Simulation summary

At the DD-RSH-CAM level, sodium replacing gallium in luzonite Ga0.75Al0.25As [P-43m] (chemically ordered alloy) shows a zero phonon line (electron capture at charge -1) of 1.17 eV, a relaxation energy (electron capture at charge -1) of 0.21 eV, a mean phonon energy (electron capture at charge -1) of 22 meV, a lower bound on the Huang Rhys factor (electron capture at charge -1) of 9.3, a classical barrier to nonradiative capture (electron capture at charge -1) of 1.11 eV and an emission peak if radiative (electron capture at charge -1) of 0.96 eV.
According to hybrid DFT (HSE06), Au on In's site in InAl3P4 [P-43m] (an ordered alloy) has a zero phonon line (hole capture at charge -2) of 1.35 eV, a relaxation energy (hole capture at charge -2) of 0.21 eV, a mean phonon energy (hole capture at charge -2) of 37 meV, a lower bound on the Huang Rhys factor (hole capture at charge -2) of 5.7, a classical barrier to nonradiative capture (hole capture at charge -2) of 1.53 eV and an emission peak if radiative (hole capture at charge -2) of 1.14 eV.